Computed values

Calculations on Lu2SbTe [Fd-3m, No. 227] with SCAN+rVV10 yield an electronic density of states near the Fermi level (within about 0.4 eV) of 0.352 states/eV per atom. With HISS, we obtain for Cd2MnPN4 [Fmm2] a net spin moment of 0.00 Bohr magnetons per atom. With DD-r2SCANH, we obtain for BaLaNO [R3m, No. 160] (under biaxial strain of -2.4% in the (0001) plane) a calculated bandgap of 1.96 eV. Calculations on the Ni-Zn compound NiZn3 [I4/mmm, No. 139] with revTPSS yield a calculated bandgap of 0.00 eV. With r²SCAN, we obtain for Na8Mo2N4SO3 [P1, No. 1] (under 5 GPa) a calculated bandgap of 2.83 eV. Calculations on SrAu2BiF8 [P-1] with SevenNet-l3i5 (machine-learned potential) (remark: without LO-TO splitting) yield an ω_max(Γ) of 447 1/cm. Calculations on oxammite (C2H10N2O5) with r2SCAN+D3(BJ) yield a formation energy from the elements of -0.87 eV per atom. Calculations on C24H20O4 [P2_1/c, No. 14] (under 2 GPa) with r2SCAN+D4 yield a calculated bandgap of 0.33 eV. With GGA-PBEsol, we obtain for CaMg3Ge8O20 [Pm, No. 6] a conduction-band effective mass of 0.30 m_e. Calculations on C4H4Br2HgN2 [C2/c, No. 15] with r2SCAN+D3(BJ) yield a formation energy from the elements of -0.13 eV per atom. With GGA-PBEsol, we obtain for HgMg2Zn2STe4 [P1, No. 1] (in the HgZn2Cd2STe4 lattice) a hole conductivity effective mass (directional harmonic mean) of 0.261 m_e. Calculations on the Fe-Rh-Ni compound FeRh3Ni3 [I4mm, No. 107] with SCAN+rVV10 yield a calculated bandgap of 0.00 eV.